First-principles data

Formula, System, Functional, Remark, Result
PO adsorbed on Si-terminated NiSi2(111), -, rev-vdW-DF2, -, closest O(ads)–Si(surf) contact 1.72 Å; closest P(ads)–Ni(surf) contact 2.34 Å; closest P(ads)–Si(surf) contact 2.47 Å; d_O–P of the adsorbed species 1.69 Å
"H2O adsorbed on bare NiSi(010), in the setting Pnma, whose b is the shortest axis", "coverage 0.89 per nm², intact", r²SCAN+rVV10, "the thin slab distorts; the surface is metastable, as it has a lower form", shortest bond length between an O atom of the adsorbate and an Si atom of the surface 1.90 Å; largest change in O–H bond distance upon adsorption 0.050 Å